Computed values

[r²SCAN+rVV10] ScB2N3 (Amm2): calculated smallest direct gap = 1.126 eV
[HSE06@PBE] cadmium sulfide CdS5 (Pmn2_1): calculated smallest direct gap = 1.764 eV